First-principles data

Q: What does B2GP-PLYP-D3(BJ)//ωB97X-D3(BJ) give for the gas-phase dissociative ionization e⁻ + GaMe(CF3) → Ga(CF3)⁺ + CH3 + 2 e⁻ (remark: not checked against measurements)?
A: The thermochemical threshold at 0 K is 9.78 eV.